| crystal | space group | system | functional | remark | result |
|---|---|---|---|---|---|
| tetragonal zirconium orthosilicate (ZrSiO4) | I4_1/amd | Ti_i center, best-case growth conditions for incorporation, μ_Ti = -1.25 eV with the elemental standard state as zero | r2SCAN with HSE06 band edges | a lower state may be missing; an unsure finite-size correction; not checked against measurements | formation energy at the VBM for charge state +4 -9.71 eV; formation energy at the VBM for charge state +3 -7.56 eV; formation energy ΔE_f with the Fermi level at the center of the bandgap 2.11 eV |
| monoclinic BiSbTe3 | P2/m | Zn_Bi center, alloy with ordered site occupancies, growth conditions best suited to forming the defect, μ_Zn − μ_Zn(elemental) = -1.07 eV, μ_Bi − μ_Bi(elemental) = -0.67 eV | r2SCAN+rVV10 with HSE06 band edges + a hydrogenic model with r2SCAN's band mass | an unsure finite-size correction; not checked against measurements | formation energy at the VBM for charge state 0 0.68 eV |
| argutite (germanium oxide) | - | Fe_Ge center, optimal growth conditions for doping, Fe at -2.59 eV and Ge at -3.25 eV on a chemical-potential scale where the pure elements are 0 | r2SCAN with HSE06 band edges | not checked against measurements | formation energy at the VBM for charge state +1 -0.05 eV; formation energy at the VBM for charge state 0 0.73 eV; formation energy at the VBM for charge state -1 2.90 eV; formation energy at the VBM for charge state -2 7.22 eV; formation energy ΔE_f with the Fermi level at the center of the bandgap 0.73 eV |
| YAG (yttrium aluminum garnet) | - | Bi_Y center, optimal growth conditions for doping, Bi at 0 eV and Y at -6.69 eV on a chemical-potential scale where the pure elements are 0 | r2SCAN with HSE06 band edges | not checked against measurements | formation energy at the VBM for charge state +2 -2.29 eV; formation energy at the VBM for charge state +1 -1.14 eV; formation energy at the VBM for charge state 0 0.46 eV; formation energy ΔE_f with the Fermi level at the center of the bandgap 0.46 eV |
| indium(III) phosphide (InP) | - | Cr_i center, best-case growth conditions for incorporation, μ_Cr = -0.47 eV with the elemental standard state as zero | r2SCAN+rVV10 with HSE06 band edges | a lower state may be missing; the defect may not keep this charge in a larger cell; an unsure finite-size correction; not checked against measurements | formation energy at the VBM for charge state +3 1.02 eV |
| Aurivillius-phase SrBi2Ta2O9 | Cmc21 | Se on O's site, on the 8b site with 1 Ta neighbours at a mean 1.89 Å, in the growth that favours it most, with chemical potentials relative to the elements of 0 eV for Se and -1.52 eV for O | r2SCAN with HSE06 band edges | not checked against measurements | formation energy at the VBM for charge state +2 -1.52 eV; formation energy at the VBM for charge state +1 0.65 eV; formation energy at the VBM for charge state 0 1.95 eV |
| rhombohedral antimony tritelluride | R-3m | Fe_i center, best-case growth conditions for incorporation, μ_Fe = 0 eV with the elemental standard state as zero | r2SCAN+rVV10 with HSE06 band edges | an unsure finite-size correction; a lower state may be missing; the defect may not keep this charge in a larger cell; not checked against measurements | formation energy at the VBM for charge state +3 1.22 eV |
| tetragonal Al2SbAs | P-4m2 | Se_Sb center, alloy with ordered site occupancies, growth conditions best suited to forming the defect, μ_Se − μ_Se(elemental) = -1.65 eV, μ_Sb − μ_Sb(elemental) = -0.48 eV | r2SCAN+rVV10 with HSE06 band edges | not checked against measurements | formation energy at the VBM for charge state +1 -0.56 eV; formation energy at the VBM for charge state -1 2.56 eV; formation energy ΔE_f with the Fermi level at the center of the bandgap 0.10 eV |
| aluminum antimonide (AlSb) | - | Nb_Al center, optimal growth conditions for doping, Nb at -0.81 eV and Al at -0.37 eV on a chemical-potential scale where the pure elements are 0 | r2SCAN+rVV10 with HSE06 band edges | the defect may not keep this charge in a larger cell; not checked against measurements | formation energy at the VBM for charge state +2 2.51 eV |
| bixbyite dysprosium(III) oxide | - | Ce_Dy center, Wyckoff 8a site with 6 O neighbours, mean distance 2.28 Å, under the most favourable growth conditions, Δμ_Ce = 0 eV and Δμ_Dy = -0.3 eV relative to the elemental phases | r2SCAN with HSE06 band edges | the guest's 4f shell is frozen; not checked against measurements | formation energy at the VBM for charge state +1 -3.32 eV; formation energy at the VBM for charge state 0 0.10 eV; formation energy at the VBM for charge state -1 5.44 eV; formation energy ΔE_f with the Fermi level at the center of the bandgap -0.60 eV |
| 2H-molybdenum ditelluride | - | Cd_Mo center, optimal growth conditions for doping, Cd at -1.03 eV and Mo at -0.92 eV on a chemical-potential scale where the pure elements are 0 | r2SCAN+rVV10 with HSE06 band edges | not checked against measurements | formation energy at the VBM for charge state +1 3.12 eV; formation energy at the VBM for charge state 0 3.45 eV; formation energy at the VBM for charge state -1 4.09 eV; formation energy at the VBM for charge state -2 5.06 eV; formation energy ΔE_f with the Fermi level at the center of the bandgap 3.45 eV |
| tetragonal zirconium oxide (ZrO2) | P4_2/nmc | Fe_i center, chemical potentials referenced to the elemental phases | HSE06 | a lower state may be missing; a hybrid suits this metal reservoir poorly; not checked against measurements | formation energy at the VBM for charge state -2 14.97 eV |
| C-type lanthanum(III) oxide | - | P_i center, chemical potentials referenced to the elemental phases | HSE06 | a lower state may be missing; not checked against measurements | formation energy at the VBM for charge state +3 -7.16 eV; formation energy at the VBM for charge state +1 -0.84 eV; formation energy at the VBM for charge state -1 5.83 eV; formation energy at the VBM for charge state -3 13.09 eV |
| tetragonal InAlP2 (indium aluminum phosphide) | P-4m2 | Mo_i center, best-case growth conditions for incorporation, μ_Mo = -0.66 eV with the elemental standard state as zero | r2SCAN with HSE06 band edges | a lower state may be missing; the defect may not keep this charge in a larger cell; an unsure finite-size correction; not checked against measurements | formation energy at the VBM for charge state +5 3.06 eV; formation energy at the VBM for charge state +4 2.33 eV |
| rhombohedral Bi2Se3 | R-3m | Mg on Bi's site, in the growth that favours it most, with chemical potentials relative to the elements of -2.88 eV for Mg and -0.99 eV for Bi | r2SCAN+rVV10 with HSE06 band edges | not checked against measurements | formation energy at the VBM for charge state +1 1.15 eV; formation energy at the VBM for charge state -1 0.74 eV; formation energy ΔE_f with the Fermi level at the center of the bandgap 0.33 eV |
| fluorite calcium fluoride | - | Co_i center, best-case growth conditions for incorporation, μ_Co = 0 eV with the elemental standard state as zero | r2SCAN with HSE06 band edges | a lower state may be missing; not checked against measurements | formation energy at the VBM for charge state +1 -1.61 eV; formation energy at the VBM for charge state 0 6.30 eV; formation energy at the VBM for charge state -1 14.48 eV; formation energy at the VBM for charge state -2 23.05 eV |